Relaxed structures from a DFT study of In on Zn's site at the Se core of the 30° Shockley partial in ZnSe (F-43m)

They can include metastable forms and reference structures, such as a clean host or a free molecule. Learned potentials proposed many of the starting structures, and made any amorphous part.

The defect in the dipole's cell (InSe288Zn287), relaxed in r2SCAN:
576
Lattice="21.4935 -19.6491 0.9503 20.2659 19.6491 -1.1305 0 0 16.0278" pbc="T T T"
Se 11.007 9.366 -0.542
Zn 27.237 10.252 -0.517
Se 27.235 12.684 -0.476
Se 15.684 6.096 -0.383
Zn 24.955 6.972 -0.41
Se 17.985 9.376 -0.377
Se 24.936 9.413 -0.426
Zn 13.331 10.175 -0.441
Zn 20.298 10.203 -0.374
Se 13.357 12.647 -0.435
Se 20.311 12.657 -0.351
Zn 15.686 13.455 -0.362
Zn 22.624 13.491 -0.381
Zn 22.725 3.684 -0.268
Se 22.662 6.131 -0.349
Zn 17.998 6.918 -0.347
Se 22.658 15.942 -0.31
Zn 18.072 16.754 -0.266
Se 25.246 -0.424 -0.07
Zn 20.616 0.405 -0.087
Zn 27.494 0.462 -0.091
Zn 13.742 0.353 -0.022
Se 16.171 -3.7 0.147
Zn 18.459 -2.87 0.083
Zn 25.429 -2.882 0.12
Se 30.205 -3.632 0.233
Se 13.926 -6.985 0.338
Zn 30.188 -6.132 0.324
Zn 11.614 -2.965 0.33
Zn 9.29 -6.172 0.553
Se 9.29 -3.744 0.633
Zn 32.557 -2.919 0.575
Se 37.232 -3.728 0.663
Zn 4.709 -2.868 0.759
Se 39.689 -0.433 0.81
Se 4.787 -0.413 0.869
Se 32.771 -0.424 0.856
Zn 37.409 0.409 0.858
Zn 2.518 0.432 0.955
Se 37.579 2.858 1.06
In 9.704 0.228 1.223
Zn 5.101 3.69 1.188
Zn 33.08 3.791 1.204
Se 9.847 2.872 1.349
Se 33.064 6.208 1.276
Zn 30.743 0.667 1.403
Zn 7.51 6.901 1.381
Se 30.752 3.034 1.454
Se 12.175 6.067 1.529
Zn 28.41 7.028 1.462
Se 28.405 9.454 1.475
Zn 26.074 13.485 1.543
Zn 12.258 3.59 1.591
Se 26.129 6.16 1.59
Zn 14.498 6.894 1.609
Se 14.497 9.362 1.571
Se 21.462 9.39 1.628
Zn 16.818 10.182 1.624
Zn 23.768 10.219 1.585
Se 16.841 12.645 1.642
Se 23.765 12.663 1.614
Se 16.952 2.845 1.718
Se 23.898 2.858 1.744
Zn 19.252 3.666 1.742
Zn 26.161 3.724 1.663
Se 19.183 6.118 1.663
Zn 21.487 6.941 1.653
Zn 19.161 13.472 1.658
Se 19.21 15.93 1.729
Zn 21.532 16.774 1.708
Se 21.788 -0.42 1.933
Se 28.708 -0.411 1.938
Zn 17.172 0.4 1.919
Zn 24.068 0.413 1.916
Se 14.905 -0.441 1.984
Se 24.244 -16.767 2.106
Zn 19.633 -15.947 2.134
Se 19.633 -3.686 2.096
Se 26.639 -3.676 2.144
Zn 15.004 -2.885 2.147
Zn 21.933 -2.871 2.082
Se 19.699 -13.497 2.208
Se 26.654 -13.501 2.216
Zn 22.019 -12.671 2.187
Se 22.04 -10.216 2.208
Zn 24.36 -9.405 2.222
Se 17.387 -6.953 2.231
Se 24.354 -6.944 2.188
Zn 19.692 -6.135 2.179
Zn 26.674 -6.148 2.233
Zn 28.963 -2.897 2.193
Zn 15.121 -12.651 2.296
Se 29.018 -10.266 2.307
Se 15.105 -10.219 2.335
Zn 17.415 -9.396 2.25
Se 31.355 -6.962 2.346
Se 12.739 -3.76 2.329
Zn 31.339 -9.447 2.396
Zn 12.764 -6.182 2.353
Zn 10.458 -9.399 2.488
Se 10.448 -6.972 2.542
Zn 33.691 -6.187 2.513
Se 33.737 -3.708 2.58
Zn 8.114 -2.927 2.648
Se 5.805 -3.73 2.749
Zn 36.087 -2.91 2.67
Se 36.236 -0.441 2.848
Zn 40.851 0.415 2.823
Zn 5.934 0.405 2.873
Zn 33.989 0.456 2.881
Se 1.376 -0.415 2.955
Se 8.122 -0.54 3.059
Zn 36.473 3.71 3.076
Se 6.264 2.849 3.186
Se 34.149 2.885 3.186
Zn 31.908 7.022 3.297
Zn 8.65 3.546 3.406
Se 8.671 6.048 3.394
Zn 29.554 3.826 3.473
Se 29.588 6.237 3.453
Zn 10.994 6.885 3.517
Se 11.006 9.367 3.464
Zn 27.238 10.256 3.493
Se 27.237 12.687 3.533
Se 13.445 2.805 3.637
Se 15.691 6.103 3.625
Zn 24.956 6.974 3.598
Se 17.989 9.38 3.63
Se 24.937 9.414 3.582
Zn 13.331 10.176 3.567
Zn 20.302 10.206 3.634
Se 13.357 12.649 3.572
Zn 15.686 13.457 3.645
Zn 22.627 13.495 3.628
Se 27.333 2.89 3.672
Zn 15.75 3.642 3.703
Zn 22.725 3.686 3.74
Se 22.663 6.132 3.659
Zn 18.004 6.923 3.661
Se 20.314 12.66 3.657
Se 22.663 15.945 3.7
Zn 18.073 16.755 3.742
Se 11.427 -0.498 3.83
Se 20.438 2.853 3.76
Se 18.334 -0.421 3.939
Se 25.248 -0.423 3.937
Zn 20.616 0.406 3.923
Zn 27.495 0.463 3.916
Zn 13.664 0.338 3.954
Se 20.765 -16.78 4.128
Zn 23.094 -15.945 4.112
Se 23.121 -3.683 4.099
Zn 18.459 -2.869 4.093
Zn 25.43 -2.881 4.127
Se 23.168 -13.489 4.186
Zn 18.562 -12.668 4.22
Zn 25.497 -12.677 4.215
Se 18.568 -10.221 4.248
Se 25.526 -10.215 4.229
Zn 20.881 -9.401 4.213
Se 20.863 -6.949 4.185
Se 27.864 -6.944 4.249
Zn 16.222 -6.136 4.238
Zn 23.175 -6.14 4.183
Se 16.169 -3.694 4.161
Se 30.206 -3.631 4.239
Se 16.246 -13.498 4.286
Zn 13.946 -9.406 4.35
Zn 27.857 -9.421 4.292
Zn 30.189 -6.131 4.33
Zn 11.551 -2.862 4.312
Se 13.925 -6.976 4.352
Se 11.626 -10.201 4.477
Zn 9.289 -6.152 4.568
Se 9.27 -3.733 4.642
Zn 32.557 -2.919 4.582
Se 37.233 -3.727 4.67
Zn 4.713 -2.857 4.777
Se 39.692 -0.432 4.817
Se 4.799 -0.403 4.901
Se 32.771 -0.423 4.863
Zn 37.411 0.408 4.865
Zn 2.527 0.431 4.972
Se 37.581 2.857 5.067
Zn 5.097 3.69 5.181
Zn 33.08 3.792 5.211
Se 33.065 6.209 5.282
Zn 30.744 0.668 5.411
Se 9.899 2.771 5.425
Zn 7.504 6.925 5.366
Se 30.753 3.035 5.461
Se 12.186 6.089 5.538
Zn 28.411 7.032 5.47
Se 28.408 9.457 5.484
Zn 26.091 13.516 5.549
Zn 12.214 3.617 5.591
Se 26.13 6.162 5.598
Zn 14.507 6.905 5.616
Se 14.502 9.372 5.579
Se 21.469 9.397 5.636
Zn 16.822 10.188 5.631
Zn 23.775 10.233 5.592
Se 16.844 12.65 5.649
Se 23.781 12.678 5.621
Se 16.954 2.848 5.729
Zn 26.162 3.725 5.671
Se 19.186 6.121 5.672
Zn 21.49 6.947 5.661
Zn 19.164 13.475 5.666
Se 19.212 15.932 5.737
Zn 21.534 16.776 5.717
Zn 10.246 0.291 5.761
Se 23.898 2.859 5.752
Zn 19.254 3.668 5.751
Se 21.788 -0.42 5.941
Se 28.709 -0.41 5.945
Zn 17.145 0.399 5.92
Zn 24.068 0.414 5.924
Se 14.87 -0.428 5.973
Se 24.241 -16.765 6.109
Zn 19.635 -15.948 6.14
Se 19.634 -3.686 6.103
Zn 21.934 -2.871 6.09
Se 19.7 -13.497 6.215
Se 26.653 -13.497 6.215
Zn 22.02 -12.671 6.193
Se 22.041 -10.216 6.215
Zn 24.361 -9.405 6.228
Se 17.39 -6.953 6.237
Se 24.355 -6.944 6.194
Zn 19.694 -6.135 6.186
Zn 26.676 -6.148 6.239
Se 26.64 -3.675 6.151
Zn 14.986 -2.871 6.155
Zn 28.964 -2.896 6.2
Zn 15.122 -12.65 6.302
Se 15.107 -10.218 6.34
Se 29.016 -10.249 6.306
Zn 17.417 -9.395 6.257
Se 12.709 -3.718 6.302
Zn 31.341 -9.443 6.403
Se 31.356 -6.958 6.353
Zn 12.754 -6.145 6.353
Zn 10.46 -9.392 6.497
Zn 33.692 -6.185 6.521
Se 10.448 -6.965 6.55
Se 33.738 -3.706 6.587
Zn 36.088 -2.909 6.677
Zn 8.156 -2.849 6.677
Se 5.844 -3.693 6.757
Zn 40.851 0.417 6.831
Se 8.212 -0.427 6.945
Se 36.237 -0.441 6.855
Zn 5.979 0.458 6.891
Zn 33.99 0.456 6.888
Se 1.374 -0.414 6.965
Zn 36.474 3.709 7.082
Se 6.267 2.895 7.186
Se 34.15 2.885 7.192
Zn 8.658 3.638 7.348
Zn 31.909 7.023 7.304
Se 8.663 6.111 7.385
Zn 29.555 3.827 7.48
Se 29.589 6.237 7.46
Zn 11 6.896 7.526
Se 11.009 9.377 7.474
Zn 27.24 10.264 7.499
Se 27.24 12.697 7.539
Se 13.447 2.831 7.635
Se 15.693 6.112 7.634
Zn 24.957 6.978 7.605
Se 17.992 9.384 7.637
Se 24.94 9.419 7.589
Zn 13.334 10.18 7.576
Zn 20.305 10.21 7.641
Se 13.36 12.653 7.58
Zn 22.633 13.501 7.634
Se 27.334 2.891 7.679
Zn 15.755 3.654 7.714
Zn 22.726 3.687 7.747
Se 22.665 6.134 7.666
Zn 18.007 6.927 7.669
Se 20.319 12.664 7.664
Zn 15.688 13.459 7.653
Se 22.674 15.951 7.706
Zn 18.074 16.756 7.749
Se 20.438 2.854 7.768
Se 11.465 -0.462 7.893
Se 18.325 -0.42 7.937
Se 25.248 -0.423 7.944
Zn 20.608 0.406 7.926
Zn 27.496 0.463 7.923
Zn 13.711 0.395 7.98
Se 20.765 -16.779 8.135
Zn 23.094 -15.943 8.117
Se 23.121 -3.683 8.106
Zn 18.453 -2.867 8.095
Zn 25.431 -2.881 8.134
Se 23.169 -13.488 8.192
Zn 18.563 -12.669 8.227
Zn 25.499 -12.677 8.218
Se 25.527 -10.214 8.235
Zn 20.883 -9.402 8.219
Se 20.865 -6.95 8.191
Zn 16.219 -6.133 8.24
Zn 23.176 -6.14 8.191
Se 16.163 -3.692 8.158
Se 30.206 -3.63 8.247
Se 16.247 -13.498 8.292
Se 18.569 -10.222 8.254
Zn 13.945 -9.4 8.35
Zn 27.857 -9.418 8.299
Se 13.922 -6.969 8.342
Se 27.864 -6.941 8.256
Zn 30.19 -6.13 8.337
Zn 11.558 -2.863 8.319
Se 11.627 -10.2 8.483
Zn 9.291 -6.14 8.572
Zn 32.558 -2.918 8.589
Se 9.277 -3.713 8.655
Se 37.235 -3.725 8.678
Zn 4.725 -2.846 8.777
Se 39.692 -0.431 8.825
Se 4.816 -0.391 8.893
Se 32.771 -0.423 8.869
Zn 37.411 0.409 8.873
Zn 2.538 0.433 8.975
Zn 9.47 0.328 9.065
Se 37.581 2.858 9.074
Zn 5.094 3.699 9.186
Zn 33.081 3.792 9.217
Se 33.065 6.208 9.288
Zn 30.743 0.668 9.417
Se 9.812 2.794 9.363
Zn 7.499 6.934 9.377
Se 30.753 3.035 9.467
Se 12.167 6.051 9.544
Zn 28.411 7.033 9.476
Se 28.407 9.458 9.489
Zn 12.179 3.554 9.592
Se 26.13 6.163 9.604
Zn 14.485 6.886 9.624
Se 14.496 9.359 9.586
Se 21.469 9.397 9.642
Zn 16.816 10.181 9.638
Zn 23.775 10.233 9.599
Se 23.78 12.679 9.628
Zn 26.089 13.518 9.556
Se 16.954 2.846 9.736
Zn 26.162 3.726 9.677
Se 19.186 6.121 9.679
Zn 21.49 6.947 9.668
Se 16.843 12.645 9.656
Zn 19.163 13.474 9.672
Se 19.215 15.931 9.744
Zn 21.537 16.776 9.722
Se 23.898 2.858 9.759
Zn 19.253 3.668 9.759
Se 21.786 -0.421 9.943
Zn 17.147 0.396 9.926
Zn 24.067 0.413 9.929
Se 14.875 -0.427 9.989
Se 28.709 -0.41 9.952
Se 24.241 -16.763 10.115
Zn 19.635 -15.948 10.147
Se 19.632 -3.686 10.105
Zn 21.932 -2.872 10.095
Se 19.701 -13.497 10.222
Se 26.651 -13.489 10.225
Zn 22.022 -12.671 10.2
Se 22.042 -10.216 10.223
Zn 24.362 -9.406 10.236
Se 17.388 -6.953 10.24
Se 24.355 -6.945 10.202
Zn 19.693 -6.135 10.19
Zn 26.675 -6.147 10.247
Se 26.64 -3.675 10.158
Zn 14.981 -2.872 10.153
Zn 28.964 -2.896 10.207
Zn 15.123 -12.65 10.306
Se 15.107 -10.219 10.339
Se 29.015 -10.24 10.316
Zn 17.417 -9.395 10.261
Zn 12.759 -6.147 10.35
Se 12.713 -3.728 10.307
Zn 31.341 -9.44 10.412
Se 31.356 -6.956 10.361
Zn 10.46 -9.39 10.501
Zn 33.692 -6.184 10.528
Se 10.45 -6.963 10.552
Se 33.738 -3.706 10.595
Zn 8.161 -2.854 10.695
Zn 36.088 -2.908 10.684
Se 5.844 -3.692 10.764
Zn 40.856 0.416 10.837
Se 36.235 -0.44 10.862
Zn 5.957 0.432 10.917
Zn 33.989 0.456 10.894
Se 1.382 -0.413 10.969
Se 8.196 -0.429 10.968
Zn 36.473 3.711 11.09
Se 6.242 2.88 11.195
Se 34.15 2.885 11.2
Zn 8.623 3.62 11.336
Zn 31.908 7.02 11.309
Se 8.656 6.099 11.389
Zn 29.554 3.825 11.486
Se 29.588 6.235 11.465
Zn 10.995 6.884 11.525
Se 11.007 9.368 11.479
Zn 27.237 10.259 11.504
Se 27.237 12.691 11.545
Se 13.43 2.798 11.635
Se 15.685 6.099 11.638
Zn 24.956 6.976 11.612
Se 17.987 9.378 11.644
Se 24.937 9.416 11.595
Zn 13.331 10.175 11.58
Zn 20.301 10.206 11.647
Se 13.358 12.648 11.586
Zn 22.63 13.496 11.641
Se 27.333 2.889 11.685
Zn 15.733 3.638 11.714
Se 22.664 6.133 11.673
Zn 17.998 6.92 11.674
Se 20.316 12.66 11.671
Zn 15.686 13.456 11.659
Se 22.67 15.947 11.714
Se 11.475 -0.554 11.829
Se 20.439 2.852 11.775
Zn 22.725 3.686 11.754
Zn 18.072 16.755 11.754
Se 18.332 -0.423 11.941
Se 25.247 -0.424 11.95
Zn 20.614 0.405 11.932
Zn 27.494 0.462 11.93
Zn 13.655 0.346 12.004
Se 20.766 -16.779 12.143
Zn 23.094 -15.944 12.124
Se 23.119 -3.684 12.112
Zn 18.453 -2.87 12.1
Zn 25.429 -2.882 12.141
Se 23.169 -13.488 12.201
Zn 18.563 -12.668 12.233
Zn 25.498 -12.677 12.228
Se 25.527 -10.214 12.245
Zn 20.882 -9.401 12.226
Se 20.862 -6.949 12.198
Zn 16.22 -6.136 12.245
Zn 23.175 -6.141 12.198
Se 16.164 -3.696 12.158
Se 16.246 -13.496 12.299
Se 18.568 -10.22 12.26
Zn 27.855 -9.416 12.31
Se 13.925 -6.982 12.339
Se 27.864 -6.94 12.266
Zn 30.189 -6.129 12.345
Se 30.206 -3.63 12.254
Zn 13.947 -9.411 12.352
Zn 11.582 -2.867 12.364
Se 11.626 -10.204 12.486
Zn 9.289 -6.152 12.576
Zn 32.557 -2.918 12.596
Se 9.288 -3.731 12.662
Se 37.233 -3.728 12.683
Zn 4.722 -2.857 12.786
Se 39.69 -0.432 12.827
Se 4.806 -0.403 12.918
Se 32.771 -0.423 12.877
Zn 37.41 0.41 12.878
Zn 9.599 0.321 13.02
Zn 2.53 0.431 12.988
Se 37.581 2.858 13.081
Zn 5.087 3.693 13.196
Zn 33.08 3.791 13.225
Se 9.82 2.792 13.349
Se 33.064 6.208 13.295
Zn 30.742 0.667 13.424
Zn 7.499 6.928 13.382
Se 30.752 3.034 13.474
Se 12.168 6.05 13.548
Zn 28.409 7.027 13.482
Se 28.405 9.452 13.494
Zn 12.183 3.559 13.583
Se 26.129 6.159 13.611
Zn 14.488 6.884 13.628
Se 14.495 9.356 13.592
Se 21.466 9.395 13.649
Zn 16.814 10.179 13.644
Zn 23.773 10.23 13.606
Se 23.779 12.676 13.635
Zn 26.089 13.51 13.562
Se 16.95 2.842 13.737
Zn 26.161 3.723 13.684
Se 19.183 6.119 13.684
Zn 21.487 6.945 13.674
Se 16.839 12.642 13.662
Zn 19.159 13.47 13.678
Se 19.208 15.928 13.749
Zn 21.528 16.772 13.726
Se 23.898 2.857 13.765
Zn 19.249 3.666 13.764
Zn 17.166 0.394 13.932
Zn 24.067 0.412 13.936
Se 14.901 -0.443 13.989
Se 21.787 -0.421 13.951
Se 28.708 -0.411 13.958
Se 24.235 -16.766 14.126
Se 19.631 -3.686 14.113
Zn 21.931 -2.872 14.101
Zn 19.635 -15.947 14.155
Se 19.7 -13.497 14.229
Se 26.65 -13.496 14.235
Zn 22.021 -12.672 14.208
Se 22.041 -10.216 14.23
Zn 24.361 -9.406 14.245
Se 17.386 -6.953 14.247
Se 24.354 -6.945 14.21
Zn 19.691 -6.135 14.198
Se 26.639 -3.677 14.166
Zn 14.999 -2.886 14.164
Zn 28.963 -2.897 14.215
Zn 15.121 -12.65 14.314
Se 15.104 -10.218 14.35
Se 29.015 -10.246 14.325
Zn 17.415 -9.396 14.269
Zn 26.675 -6.149 14.257
Se 12.743 -3.783 14.317
Zn 31.341 -9.445 14.417
Se 31.356 -6.96 14.368
Zn 12.77 -6.198 14.358
Zn 10.458 -9.403 14.507
Zn 33.692 -6.186 14.534
Se 10.449 -6.978 14.556
Se 33.737 -3.707 14.601
Zn 8.166 -2.874 14.685
Zn 36.088 -2.909 14.691
Se 5.847 -3.698 14.772
Zn 40.844 0.417 14.842
Se 8.238 -0.435 14.914
Se 36.236 -0.441 14.868
Zn 5.982 0.418 14.921
Zn 33.989 0.456 14.902
Se 1.366 -0.417 14.973
Zn 36.473 3.711 15.097
Se 6.246 2.868 15.205
Se 34.149 2.885 15.207
Zn 8.611 3.618 15.303
Zn 31.908 7.019 15.317
Se 8.661 6.091 15.398
Zn 29.554 3.824 15.494
Se 29.587 6.234 15.473
Zn 10.999 6.884 15.528
Se 13.432 2.791 15.641
Se 27.333 2.889 15.693
Zn 15.74 3.635 15.718
Se 11.574 -0.633 15.764
Se 20.437 2.852 15.78
Se 18.335 -0.423 15.955
Zn 23.094 -15.944 16.136
Se 23.119 -3.683 16.119
Se 20.765 -16.779 16.151
Se 23.169 -13.489 16.209
Zn 18.561 -12.668 16.24
Zn 25.499 -12.68 16.238
Zn 20.88 -9.401 16.233
Se 20.861 -6.949 16.205
Zn 23.173 -6.14 16.204
Se 16.245 -13.496 16.307
Se 18.566 -10.22 16.268
Se 25.527 -10.217 16.253
Zn 27.859 -9.426 16.322
Se 27.864 -6.948 16.274
Zn 16.221 -6.141 16.256
Zn 13.947 -9.414 16.368
Se 11.625 -10.205 16.496
